Simulation summary

Within r2SCAN, Cu on the Si site at the tetragonal MoSi$_{2}$(110)/Si-terminated 3C-SiC(111) coincidence interface (1 solute per 0.71 nm², 4:9 surface unit cell match, twist angle 0.1°, SiC strain -2% and -2.3%) (remark: not checked against measurements; an idealized interface, with no sites tried inside the SiC) is found to have a free-surface segregation energy from a substitutional site in bulk MoSi$_{2}$ (negative if bound), solute on the MoSi$_{2}$ fracture surface of -0.84 eV.

Within r2SCAN, Sb substituting for Si at the coincidence interface of tetragonal MoSi2(110) with bcc Ta(110) (one solute atom per 1.06 nm², matched at 3:7 surface cells, rotated by 24.7°, Ta strained by 1.4% and -3.1%) (remark: not checked against measurements; an idealized interface, with no sites tried inside the Ta; the conductor would break within itself first) is found to have an E$_{seg}$,FS referenced to a substitutional solute in bulk MoSi$_{2}$, solute on the Ta fracture surface, negative if attractive of -3.06 eV.